Computed values

Cd4ZnS5 (Imm2), (010) surface, 10.2 Å film / PBEsol+D3(BJ) / VBM depth below vacuum: 6.0 eV
As3SbY4 (No. 65) / BLYP / theoretical band gap: 0.0 eV
Bi4TeY5 (110) (No. 87), 13.9 Å film / GAM / E_vac − EF: 3.6 eV
Ba4Br5Sb (110) (No. 12), 14.2 Å film / DFT-HSE06 / VBM depth below vacuum: 4.1 eV
Ga2STe (No. 164), two-dimensional structure, 2 layers / HSE06+D3 / ⟨dNN⟩: 2.468 Å / out-of-plane distance between the outermost atoms: 13.22 Å / average interlayer spacing: 8.659 Å
HfTiP (P31m) / DFT-r2SCAN / electronic density of states near the Fermi level (within about 0.4 eV): 0.795 states/eV per atom
C2MgSSc4 (11-20) (No. 187), 5.0 Å film / r2SCAN+D3(BJ) / electronic density of states near the Fermi level (within about 0.2 eV): 0.587 states/eV per atom
CdSeTeZn (No. 24), P_Se (site 2 of 2), 1 in 8 / DFT-PBEsol / ΔE_sub: 1.6 eV